bare Ru(0001), reaction AlH3(NMe3) → AlH2(NMe3)* + H* (AlH3(NMe3) = trihydrido(trimethylamine)aluminium) at a full inhibitor layer of aniline (bound by aniline → C6H6N* + ½ H2; 1.9 per nm²), 1.57 nm² cell; r2SCAN+rVV10; d_TS(Al–H), reacting atoms: 2.38 angstrom; d_TS(H–Ru), reacting atoms: 1.69 angstrom